Task: estimate the r2SCAN+rVV10 result for Pt3Au2Cu4 (C2/m).
Answer: calculated band gap 0.00 eV

Task: estimate the r2SCAN result for Ta2AlO6 (P42/mnm).
Answer: volume 10.7 Å³/atom

Q: What does LDA give for the (100) Sc₃SiN surface (P4/mbm) (film 6.0 angstroms in thickness) (remark: doubtful: it includes the strain energy of another functional's geometry)?
A: The surface energy is 1.71 J/m2.

Q: What does HSE06 give for the (100) surface of KH2NiPO5 (Pmn21) (11.0 Å film)?
A: The surface energy is 0.46 J/m2.

Q: What does r2SCAN give for Y₄Au₃Zn (Pmm2)?
A: The lattice constant a is 3.729 Å, the lattice constant b is 4.603 Å and the lattice constant c is 11.05 Å.

Task: estimate the HSE06 result for germanium on the antimony site (Ge_Sb) in LaAgSb (P6₃/mmc) (site fraction 1/12).
Answer: calculated gap between filled and empty levels 0.000 eV

Task: estimate the r2SCAN result for the (110) tetragonal yttrium disilicide surface (film 5.5 angstroms in thickness).
Answer: mean distance to the nearest neighbour 2.564 Å, distance between the film's outermost nuclei 4.247 Å and shortest distance between two atoms 2.337 Å

Q: What does r2SCAN+rVV10 give for scandium on the platinum site (Sc_Pt) in 1T-platinum disulfide (P-3m1) (site fraction 1/9)?
A: The lattice constant a is 3.547 Å, the lattice constant c is 5.329 Å and the mean distance from the doped site to its 6 nearest neighbours is 2.542 Å.

Task: estimate the PBEsol result for Ti substituting for Mo in NbMoCN (P-6m2) (1 in 8).
Answer: substitution energy -1.34 eV

Task: estimate the r2SCAN result for a neutral sulfur vacancy (V_S) (site 4 of 5) in Cd₄Hg₄S₅Te₃ (Pm) (32-atom host supercell).
Answer: mean outward shift of the defect site's first shell of neighbours -0.004 Å and largest shift of a host atom 1.248 Å

Q: What does PBEsol give for PbSnSTe (P2₁/m)?
A: The volume is 28.2 Å³/atom.

Q: What does PBEsol give for Sr₈RhAu₂ (C2/m)?
A: The elastic Debye temperature is 118.9 K.

Q: What does r2SCAN give for Bi substituting for Si in PtAl4Si (P4/mmm) (1 in 4)?
A: The density of states within about 0.4 eV of the Fermi level is 0.268 states/eV per atom.

Q: What does r2SCANh give for antimony on the sulfur site (Sb_S) (site 6 of 6) in Cd₄Hg₃S₆Se (P1) (site fraction 1/12)?
A: The calculated widest gap near the Fermi level is 0.260 eV and the calculated gap between filled and empty levels is 0.000 eV.

Q: What does HISS give for the (010) RaMg₂S₃ surface (Immm) (film 7.8 angstroms in thickness)?
A: The electron affinity is 2.19 eV.

Task: estimate the PBEsol+DMFT result for a neutral titanium vacancy (V_Ti) in TiMn₂Al (P4/mmm) (32-atom host supercell).
Answer: largest lasting moment of a d shell in the paramagnet 2.532 μB and largest instantaneous moment of a d shell 2.980 μB

Q: What does vdW-DF-cx give for gallium on the zinc site (Ga_Zn) (site 2 of 4) in Hf₃VZn₈ (Cm) (site fraction 1/24)?
A: The density of states within about 0.4 eV of the Fermi level is 0.693 states/eV per atom, the spin polarisation near the Fermi level is -19.17 %, the net spin moment of the cell is 5.441 μB and the largest spin moment on one atom is 2.009 μB.

Task: estimate the r2SCAN+rVV10 result for lithium on the titanium site (Li_Ti) (12-fold site) in Ti₅Se₄ (I4/m) (site fraction 1/15).
Answer: density of states within about 0.4 eV of the Fermi level 0.680 states/eV per atom

Q: What does HSE06+D3(BJ) give for a 2D sheet of HfPtSe₃Te (C2/m) (1-layer) (remark: doubtful: it includes the strain energy of another functional's geometry)?
A: The formation energy is -0.67 eV/atom.

Task: estimate the PET-OMat-S (machine-learned potential) result for the (10-10) Rh₂NiIn₃ surface (P-3m1) (film 3.9 angstroms in thickness) (remark: doubtful: this method may have relaxed the cell to another structure than the given one).
Answer: surface energy 1.07 J/m2

Q: What does r2SCAN give for In5As4Sb (I-4)?
A: The lattice constant a is 9.796 Å, the lattice constant c is 6.200 Å, the density is 5.556 g/cm³, the mean distance to the nearest neighbour is 2.664 Å and the mean distance from As to its 4 nearest neighbours is 2.654 Å.

Q: What does OFR2 give for the (101) Cr₈Rh surface (I4/mmm) (film 10.8 angstroms in thickness)?
A: The work function is 3.98 eV.

Task: estimate the DSH result for Hf substituting for Zn in spinel ZnGa2O4 (Fd-3m) (12.5% Hf).
Answer: calculated widest gap near the Fermi level 4.299 eV and calculated gap between filled and empty levels 0.000 eV

Q: What does r2SCAN+D3(BJ)-ATM give for the (11-20) surface of AgZnGa (P3m1) (4.4 Å film)?
A: The density of states within about 0.2 eV of the Fermi level is 0.297 states/eV per atom.